Compound, Symmetry, System, Theory, Remark, Result
N, Immm, -, rev-vdW-DF2, doubtful: two programs disagree under rev-vdW-DF2, volume 21.3 Å³/atom
AgInS2, P-4m2, -, PET-OMat-S (machine-learned potential), -, minimum optical phonon frequency ω_min at the Γ point (imaginary modes negative) 40.72 cm^-1
NbRh3, Pm-3m, "+3% biaxial strain in the (110) plane, other dimensions held", r²SCAN-L, -, computed E_gap 0.00 eV
InGa2Al3N6, P3m1, -, vdW-DF3-opt2, -, computed E_gap 1.25 eV
NiRuW2, P4/mmm, -, r2SCAN, -, (ρλ)_ab 9.062 10⁻¹⁶ Ω m²; ρλ along the c-axis 9.786 10⁻¹⁶ Ω m²
IrNb6Sn, Pm-3, -, r2SCAN, -, DOS within ~0.2 eV of E_F 1.048 states/eV per atom
Ti2TaGeSi5, C2, -, PBEsol, -, DOS within ~0.2 eV of E_F 0.299 states/eV per atom; shear modulus (VRH average) 136.5 GPa; Young's modulus E in the Hill approximation 320.7 GPa; VRH Poisson's ratio 0.175; aggregate compressional wave velocity V_P 7.387 km/s; isotropic aggregate V_S 4.638 km/s
CdPb3Se3Te, R3m, -, HSEsol, -, computed E_gap 0.85 eV
Ba2LaO6Ta, R-3, "+2.4% uniaxial strain along [1-100], other dimensions held", r²SCAN-L, -, computed E_g (direct) 3.821 eV
Au3Fe, I4/mmm, -, PBEsol, without LO-TO splitting, highest Γ-point phonon frequency 176 cm^-1
MgZn3O4, Amm2, -, optB88-vdW, -, volume 12.7 Å³/atom
BeMg3STe3, R3m, -, mBJ, -, hole eff. mass (directional harmonic avg.) 0.694 m_0